When Ga5 In1 P6 in R3, #146 is calculated with SevenNet-0 (machine-learned potential), the heat of formation is -0.38 eV atom⁻¹. We ran GGA-PBE on Li2 Mg2 O5 Sr2 in P-3m1, #164 and found that its heat of formation is -2.35 eV atom⁻¹. We ran LDA on sodium lanthanum titanate in Fm-3m, #225 (remark: doubtful: it includes the strain energy of another functional's geometry) and found that its heat of formation is -3.34 eV atom⁻¹. When ordered VTa0.5Nb0.5Se4 in C2/m, #12 is calculated with optB88-vdW, the heat of formation is -0.67 eV atom⁻¹. We ran LDA on Co3 S1 Se2 in P4/nmm, #129 (remark: doubtful) and found that its heat of formation is -0.36 eV atom⁻¹. We ran GGA-PBE on Ca1 Ge2 Ni2 in I4/mmm, #139 (remark: doubtful: it includes the strain energy of another functional's geometry) and found that its heat of formation is -0.51 eV atom⁻¹. When ordered Sr0.5Ca0.5TiO3 in Cmcm, #63 is calculated with r²SCAN (remark: doubtful: it includes the strain energy of another functional's geometry), the heat of formation is -3.46 eV atom⁻¹. When Au4GaSn in R3 is calculated with WC (remark: doubtful: it includes the strain energy of another functional's geometry), the heat of formation is -0.05 eV atom⁻¹. When ordered HgS0.5Se0.5 in R-3m, #166 is calculated with PET-OMAD-S (machine-learned potential), the heat of formation is -0.09 eV atom⁻¹. We ran PBE+rVV10L on WZrS4 in P-6m2 and found that its heat of formation is -1.07 eV atom⁻¹. When Ga3 Sb1 Se3 Te3 in Cm, #8 is calculated with GGA-PBEsol, the heat of formation is -0.28 eV atom⁻¹. We ran PET-OMat-S (machine-learned potential) on P2 Sr2 Zn1 in Ibam, #72 and found that its heat of formation is -0.94 eV atom⁻¹.